formula & symmetry & case & functional & remark & result \\
\hline
cubic hafnium tungstate & - & p-type conduction & HSE06 with spin–orbit coupling & The holes are so heavy that they may hop rather than move in bands, which the calculation assumes & thermopower at 600 K for a doping level of 1e+18 cm⁻³ 799 μV K⁻¹; thermopower at 600 K for a doping level of 1e+19 cm⁻³ 600 μV K⁻¹; thermopower at 600 K for a doping level of 1e+20 cm⁻³ 402 μV K⁻¹; thermopower at 600 K for a doping level of 1e+21 cm⁻³ 201 μV K⁻¹ \\
selenium & C222$_1$ & free carriers (electrons) & r2SCAN with spin–orbit coupling & - & thermopower at 600 K for a doping level of 1e+18 cm⁻³ -715 μV K⁻¹; thermopower at 600 K for a doping level of 1e+19 cm⁻³ -518 μV K⁻¹; thermopower at 600 K for a doping level of 1e+20 cm⁻³ -324 μV K⁻¹; thermopower at 600 K for a doping level of 1e+21 cm⁻³ -151 μV K⁻¹ \\
PdSb2 & Pa-3 & holes & r2SCAN with spin–orbit coupling & The undoped crystal's own electrons and holes change the coefficient by 10 μV/K or more up to 10²¹ per cm³ at 300 K, up to 10²¹ at 600 K and up to 10²¹ at 900 K, and the second set's often at heavier doping and lower temperature too. Those values hang on the overlap, and on giving electrons and holes the same relaxation time. HSE06 gives these bands no gap & thermopower at 600 K for a doping level of 1e+18 cm⁻³ 28 μV K⁻¹; thermopower at 600 K for a doping level of 1e+19 cm⁻³ 28 μV K⁻¹; thermopower at 600 K for a doping level of 1e+20 cm⁻³ 29 μV K⁻¹; thermopower at 600 K for a doping level of 1e+21 cm⁻³ 28 μV K⁻¹ \\
calcium metavanadate & C2/m & free carriers (electrons) & r2SCAN with spin–orbit coupling & - & thermopower at 600 K for a doping level of 1e+18 cm⁻³ -850 μV K⁻¹; thermopower at 600 K for a doping level of 1e+19 cm⁻³ -652 μV K⁻¹; thermopower at 600 K for a doping level of 1e+20 cm⁻³ -454 μV K⁻¹; thermopower at 600 K for a doping level of 1e+21 cm⁻³ -256 μV K⁻¹ \\
silver orthotellurate & R$\bar{3}$ & p-type conduction & r2SCAN with spin–orbit coupling & The undoped crystal's own electrons and holes change the coefficient by 10 μV/K or more up to 10¹⁹ per cm³ at 600 K and up to 10²⁰ at 900 K, and the second set's often at heavier doping and lower temperature too. Those values, of which some even have their sign reversed, hang on the gap, and on giving electrons and holes the same relaxation time. r2SCAN usually makes a gap too narrow. HSE06 gives these bands a gap of 1.20 eV & thermopower at 600 K for a doping level of 1e+18 cm⁻³ -150 μV K⁻¹; thermopower at 600 K for a doping level of 1e+19 cm⁻³ 258 μV K⁻¹; thermopower at 600 K for a doping level of 1e+20 cm⁻³ 377 μV K⁻¹; thermopower at 600 K for a doping level of 1e+21 cm⁻³ 183 μV K⁻¹ \\
Ca$_3$GeN$_3$ & R$\bar{3}$ & free carriers (electrons) & HSE06 with spin–orbit coupling & - & thermopower at 600 K for a doping level of 1e+18 cm⁻³ -555 μV K⁻¹; thermopower at 600 K for a doping level of 1e+19 cm⁻³ -358 μV K⁻¹; thermopower at 600 K for a doping level of 1e+20 cm⁻³ -171 μV K⁻¹; thermopower at 600 K for a doping level of 1e+21 cm⁻³ -42 μV K⁻¹ \\
MgGa$_2$SnAs$_4$ & I$\bar{4}$2m & p-type conduction & HSE06 with spin–orbit coupling & - & thermopower at 600 K for a doping level of 1e+18 cm⁻³ 568 μV K⁻¹; thermopower at 600 K for a doping level of 1e+19 cm⁻³ 372 μV K⁻¹; thermopower at 600 K for a doping level of 1e+20 cm⁻³ 194 μV K⁻¹; thermopower at 600 K for a doping level of 1e+21 cm⁻³ 81 μV K⁻¹ \\
CuGa$_3$As$_2$Te$_2$ & P$\bar{4}$m2 & p-type conduction & r2SCAN with spin–orbit coupling & The undoped crystal's own electrons and holes change the coefficient by 10 μV/K or more up to 10¹⁹ per cm³ at 600 K and up to 10¹⁹ at 900 K, and the second set's often at heavier doping and lower temperature too. Those values, of which some even have their sign reversed, hang on the gap, and on giving electrons and holes the same relaxation time. r2SCAN usually makes a gap too narrow. HSE06 gives these bands a gap of 0.80 eV & thermopower at 600 K for a doping level of 1e+18 cm⁻³ 63 μV K⁻¹; thermopower at 600 K for a doping level of 1e+19 cm⁻³ 346 μV K⁻¹; thermopower at 600 K for a doping level of 1e+20 cm⁻³ 203 μV K⁻¹; thermopower at 600 K for a doping level of 1e+21 cm⁻³ 98 μV K⁻¹ \\
RbCO$_2$N$_5$ & Cc & p-type conduction & r2SCAN with spin–orbit coupling & The holes are so heavy that they may hop rather than move in bands, which the calculation assumes & thermopower at 600 K for a doping level of 1e+18 cm⁻³ 867 μV K⁻¹; thermopower at 600 K for a doping level of 1e+19 cm⁻³ 669 μV K⁻¹; thermopower at 600 K for a doping level of 1e+20 cm⁻³ 470 μV K⁻¹; thermopower at 600 K for a doping level of 1e+21 cm⁻³ 271 μV K⁻¹ \\
alpha-lead monoxide & - & p-type conduction & r2SCAN with spin–orbit coupling & - & thermopower at 600 K for a doping level of 1e+18 cm⁻³ 693 μV K⁻¹; thermopower at 600 K for a doping level of 1e+19 cm⁻³ 495 μV K⁻¹; thermopower at 600 K for a doping level of 1e+20 cm⁻³ 296 μV K⁻¹; thermopower at 600 K for a doping level of 1e+21 cm⁻³ 104 μV K⁻¹ \\
AgScCr$_2$O$_8$·2H$_2$O & P$\bar{1}$ & free carriers (electrons) & HSE06 with spin–orbit coupling & - & thermopower at 600 K for a doping level of 1e+18 cm⁻³ -786 μV K⁻¹; thermopower at 600 K for a doping level of 1e+19 cm⁻³ -588 μV K⁻¹; thermopower at 600 K for a doping level of 1e+20 cm⁻³ -390 μV K⁻¹; thermopower at 600 K for a doping level of 1e+21 cm⁻³ -193 μV K⁻¹ \\
BiAsSe3 & R3m & electrons & r2SCAN with spin–orbit coupling & The undoped crystal's own electrons and holes change the coefficient by 10 μV/K or more up to 10¹⁸ per cm³ at 600 K and up to 10¹⁹ at 900 K, and the second set's often at heavier doping and lower temperature too. Those values hang on the gap, and on giving electrons and holes the same relaxation time. r2SCAN usually makes a gap too narrow. HSE06 gives these bands a gap of 0.46 eV & thermopower at 600 K for a doping level of 1e+18 cm⁻³ -166 μV K⁻¹; thermopower at 600 K for a doping level of 1e+19 cm⁻³ -229 μV K⁻¹; thermopower at 600 K for a doping level of 1e+20 cm⁻³ -117 μV K⁻¹ \\
Ca$_4$Al$_2$Si$_2$O$_{11}$ & C2 & free carriers (electrons) & r2SCAN with spin–orbit coupling & - & thermopower at 600 K for a doping level of 1e+18 cm⁻³ -502 μV K⁻¹; thermopower at 600 K for a doping level of 1e+19 cm⁻³ -307 μV K⁻¹; thermopower at 600 K for a doping level of 1e+20 cm⁻³ -134 μV K⁻¹; thermopower at 600 K for a doping level of 1e+21 cm⁻³ -56 μV K⁻¹ \\
SrNiTeO$_6$ & P312 & p-type conduction & r2SCAN+U with spin–orbit coupling & The holes are so heavy that they may hop rather than move in bands, which the calculation assumes & thermopower at 600 K for a doping level of 1e+18 cm⁻³ 827 μV K⁻¹; thermopower at 600 K for a doping level of 1e+19 cm⁻³ 629 μV K⁻¹; thermopower at 600 K for a doping level of 1e+20 cm⁻³ 431 μV K⁻¹; thermopower at 600 K for a doping level of 1e+21 cm⁻³ 237 μV K⁻¹ \\
Tl2Pt2O7 & Fd-3m & holes & r2SCAN with spin–orbit coupling & The undoped crystal's own electrons and holes change the coefficient by 10 μV/K or more up to 10¹⁹ per cm³ at 900 K, and the second set's often at heavier doping and lower temperature too. Those values hang on the gap, and on giving electrons and holes the same relaxation time. r2SCAN usually makes a gap too narrow. HSE06 gives these bands a gap of 1.70 eV & thermopower at 600 K for a doping level of 1e+18 cm⁻³ 637 μV K⁻¹; thermopower at 600 K for a doping level of 1e+19 cm⁻³ 441 μV K⁻¹; thermopower at 600 K for a doping level of 1e+20 cm⁻³ 250 μV K⁻¹; thermopower at 600 K for a doping level of 1e+21 cm⁻³ 103 μV K⁻¹ \\
ordered GeSe$_{0.5}$S$_{0.5}$ & P2$_1$/m & p-type conduction & r2SCAN with spin–orbit coupling & The undoped crystal's own electrons and holes change the coefficient by 10 μV/K or more up to 10¹⁸ per cm³ at 900 K, and the second set's often at heavier doping and lower temperature too. Those values hang on the gap, and on giving electrons and holes the same relaxation time. r2SCAN usually makes a gap too narrow. HSE06 gives these bands a gap of 1.52 eV & thermopower at 600 K for a doping level of 1e+18 cm⁻³ 649 μV K⁻¹; thermopower at 600 K for a doping level of 1e+19 cm⁻³ 452 μV K⁻¹; thermopower at 600 K for a doping level of 1e+20 cm⁻³ 263 μV K⁻¹; thermopower at 600 K for a doping level of 1e+21 cm⁻³ 102 μV K⁻¹ \\
Mg6CdZnO8 & P4/mmm & electrons & HSE06 with spin–orbit coupling & - & thermopower at 600 K for a doping level of 1e+18 cm⁻³ -428 μV K⁻¹; thermopower at 600 K for a doping level of 1e+19 cm⁻³ -235 μV K⁻¹; thermopower at 600 K for a doping level of 1e+20 cm⁻³ -82 μV K⁻¹ \\
K$_2$SiO$_2$(NH$_2$)$_2$ & P2$_1$/c & free carriers (electrons) & HSE06 with spin–orbit coupling & - & thermopower at 600 K for a doping level of 1e+18 cm⁻³ -488 μV K⁻¹; thermopower at 600 K for a doping level of 1e+19 cm⁻³ -292 μV K⁻¹; thermopower at 600 K for a doping level of 1e+20 cm⁻³ -120 μV K⁻¹ \\
t-tellurium & - & p-type conduction & r2SCAN with spin–orbit coupling & The undoped crystal's own electrons and holes change the coefficient by 10 μV/K or more up to 10¹⁸ per cm³ at 300 K, up to 10¹⁹ at 600 K and up to 10²⁰ at 900 K, and the second set's often at heavier doping and lower temperature too. Those values hang on the gap, and on giving electrons and holes the same relaxation time. r2SCAN usually makes a gap too narrow. HSE06 gives these bands a gap of 0.37 eV & thermopower at 600 K for a doping level of 1e+18 cm⁻³ 71 μV K⁻¹; thermopower at 600 K for a doping level of 1e+19 cm⁻³ 292 μV K⁻¹; thermopower at 600 K for a doping level of 1e+20 cm⁻³ 202 μV K⁻¹; thermopower at 600 K for a doping level of 1e+21 cm⁻³ 85 μV K⁻¹ \\
ordered Ba$_{0.75}$Sr$_{0.25}$O & Pm$\bar{3}$m & free carriers (electrons) & HSE06 with spin–orbit coupling & - & thermopower at 600 K for a doping level of 1e+18 cm⁻³ -605 μV K⁻¹; thermopower at 600 K for a doping level of 1e+19 cm⁻³ -408 μV K⁻¹; thermopower at 600 K for a doping level of 1e+20 cm⁻³ -216 μV K⁻¹; thermopower at 600 K for a doping level of 1e+21 cm⁻³ -70 μV K⁻¹ \\
ScZrTaO$_6$ & P4$_2$nm & free carriers (electrons) & HSE06 with spin–orbit coupling & - & thermopower at 600 K for a doping level of 1e+18 cm⁻³ -766 μV K⁻¹; thermopower at 600 K for a doping level of 1e+19 cm⁻³ -568 μV K⁻¹; thermopower at 600 K for a doping level of 1e+20 cm⁻³ -370 μV K⁻¹; thermopower at 600 K for a doping level of 1e+21 cm⁻³ -179 μV K⁻¹ \\
Tl2WO4 & P-3m1 & holes & r2SCAN with spin–orbit coupling & - & thermopower at 600 K for a doping level of 1e+18 cm⁻³ 744 μV K⁻¹; thermopower at 600 K for a doping level of 1e+19 cm⁻³ 545 μV K⁻¹; thermopower at 600 K for a doping level of 1e+20 cm⁻³ 346 μV K⁻¹; thermopower at 600 K for a doping level of 1e+21 cm⁻³ 143 μV K⁻¹ \\
ZnSe2O5 & Pbcn & holes & HSE06 with spin–orbit coupling & - & thermopower at 600 K for a doping level of 1e+18 cm⁻³ 638 μV K⁻¹; thermopower at 600 K for a doping level of 1e+19 cm⁻³ 440 μV K⁻¹; thermopower at 600 K for a doping level of 1e+20 cm⁻³ 247 μV K⁻¹; thermopower at 600 K for a doping level of 1e+21 cm⁻³ 87 μV K⁻¹ \\
biphosphammite (ADP) & - & p-type conduction & r2SCAN with spin–orbit coupling & The holes are so heavy that they may hop rather than move in bands, which the calculation assumes & thermopower at 600 K for a doping level of 1e+18 cm⁻³ 864 μV K⁻¹; thermopower at 600 K for a doping level of 1e+19 cm⁻³ 666 μV K⁻¹; thermopower at 600 K for a doping level of 1e+20 cm⁻³ 467 μV K⁻¹; thermopower at 600 K for a doping level of 1e+21 cm⁻³ 268 μV K⁻¹ \\